First-principles data

We ran r2SCAN+rVV10 on Sb3Te2S2 in C2/m and found that its absorption cross section per particle volume (C_abs/V) for a small sphere immersed in water, 400 to 700 nm is 12 μm²/μm³ and its absorption cross section per particle volume (C_abs/V) for a small sphere immersed in water, 700 to 1350 nm is 3.6 μm²/μm³.
We ran r2SCAN on Ta2VPt in P42/mmc and found that its imaginary dielectric function ε2 (interband only) at 3 eV is 17 and its imaginary dielectric function ε2 (interband only) at 5 eV is 11.
We ran r2SCAN+U on distorted inverse spinel lithium copper vanadate and found that its Cu quadrupolar coupling constant CQ (absolute value) is 95.1 MHz, its highest NQR transition frequency for Cu is 47.6 MHz, its V-site Vzz is -1.34 ×10²¹ V/m², its asymmetry parameter of the electric field gradient at V is 0.39, its V quadrupolar coupling constant CQ (absolute value) is 1.69 MHz and its highest NQR transition frequency for V is 0.356 MHz.
When TmMoO4Br in P-1 is calculated with r2SCAN, the effective electron mass at 17° to the [1−11] direction is 1.6 mₑ, the effective electron mass at 16° to the [110] direction is 2.1 mₑ and the effective electron mass at 15° to the [011] direction is 2.5 mₑ.
When Cs2PdH2 in Pnnm is calculated with r2SCAN+rVV10, the CBM effective mass is 0.62 mₑ.
We ran r2SCAN on K2Mg(NH2)4 in P21/c and found that its K 3p orbital occupancy per atom is 6.0, its occupied K 3p band center relative to the valence band maximum is -12.81 eV, its N 2p orbital occupancy per atom is 4.6, its occupied N 2p band center relative to the valence band maximum is -2.67 eV, its H 1s orbital occupancy per atom is 0.4 and its occupied H 1s band center relative to the valence band maximum is -5.67 eV.
We ran r2SCAN+rVV10 on C2H4N3O4PZn in Pca21 and found that its Zn-site Vzz is -3.09 ×10²¹ V/m², its asymmetry parameter of the electric field gradient at Zn is 0.53, its Zn quadrupolar coupling constant CQ (absolute value) is 9.12 MHz, its highest NQR transition frequency for Zn is 2.61 MHz, its P-site Vzz is 2.40 ×10²¹ V/m² and its asymmetry parameter of the electric field gradient at P is 0.76.
We ran r2SCAN on Sr2RuRhSi2 in P-4m2 and found that its strontium 4d density of states at the Fermi energy per eV per strontium atom is 0.50, its ruthenium 4d density of states at the Fermi energy per eV per ruthenium atom is 0.39, its rhodium 4d density of states at the Fermi energy per eV per rhodium atom is 0.19 and its silicon 3p density of states at the Fermi energy per eV per silicon atom is 0.24.
We ran HSE06 on C15H12Cl2N2O3 in Cc and found that its computed Eg is 3.3 eV.
We ran r2SCAN on FrCoO2 in Cmcm and found that its mean atomic spin moment of cobalt including its induced spin density is 1.85 Bohr magnetons.
We ran r2SCAN on MgAg7Zn4 in P-1 and found that its B0 is 97 GPa.
We ran r2SCAN on Sc6GeTe3S2 in C2/m and found that its CIE L* is 66, its a* is 2, its CIELAB b* (+ yellow, − blue) is 6 and its CIELAB chroma is 6.
We ran r2SCAN on BaCuSn2 in Cmcm and found that its mean Bader charge on barium atoms is 1.24 e, its mean Bader charge on copper atoms is -0.37 e and its mean Bader charge on tin atoms is -0.43 e.
We ran r2SCAN on CaLa4Ru in P21/m and found that its resistivity–mean free path product along the worst axis is 34.5 ×10⁻¹⁶ Ω m² and its spin polarization of the current is -14 %.
When Ti5TaIr6 in Immm is calculated with r2SCAN, the mean Ti Bader volume is 8.8 Å³, the mean Ta Bader volume is 13.9 Å³ and the mean Ir Bader volume is 20.3 Å³.
When palladium dioxide (PdO2) in Pnnm is calculated with r2SCAN, the r2SCAN Eg w/o SOC is 0.43 eV.
We ran r2SCAN on Sc2IrGe3 in Cm and found that its Sc 3d orbital occupancy per atom is 1.9, its normalized first moment of the occupied Sc 3d projected density of states about EF is -2.12 eV, its Ir 5d orbital occupancy per atom is 8.1, its normalized first moment of the occupied Ir 5d projected density of states about EF is -3.30 eV, its Ge 4s orbital occupancy per atom is 1.4 and its normalized first moment of the occupied Ge 4s projected density of states about EF is -9.15 eV.
We ran r2SCAN with spin–orbit coupling on LaY2ScS6 in R3 and found that its spin-orbit split-off energy is 0.10 eV, its spin-splitting energy ΔE (VB) is 0.00 meV, its spin-splitting coefficient αVB is 0.05 eV Å and its spin splitting of the conduction band is 3 meV.
When TaRuSi in Pnma is calculated with r2SCAN, the atomic volume is 15 Å^3/atom.
We ran r2SCAN on Y4Mg3Ru2 in P2/m and found that its CIE L* is 78, its a* is 3, its CIELAB b* (+ yellow, − blue) is 2 and its CIELAB chroma is 4.
When Ti6MoIr5 in Cmmm is calculated with r2SCAN, the mean Bader charge on titanium atoms is 1.50 e, the mean Bader charge on molybdenum atoms is -0.56 e and the mean Bader charge on iridium atoms is -1.68 e.
We ran HSE06 on C18H20Au2N8 in P-1 and found that its computed Eg is 3.8 eV.
When Rb3AcTh2Te6 in C2/m is calculated with r2SCAN+rVV10, the intraband plasma frequency is 2.03 eV, the Fermi velocity vF (rms) is 3.26 ×10⁵ m/s, the product of resistivity and mean free path is 39.9 ×10⁻¹⁶ Ω m², the minimum plasma frequency is 1.07 eV, the maximum plasma frequency is 2.40 eV and the best-axis ρλ is 28.5 ×10⁻¹⁶ Ω m².
When PbIn2NpBr8 in P2/m is calculated with r2SCAN+U, the Pb-site Vzz is -15.3 ×10²¹ V/m², the asymmetry parameter of the electric field gradient at Pb is 0.69, the In-site Vzz is 6.10 ×10²¹ V/m², the asymmetry parameter of the electric field gradient at In is 0.20, the In quadrupolar coupling constant CQ (absolute value) is 114 MHz and the highest NQR transition frequency for In is 18.9 MHz.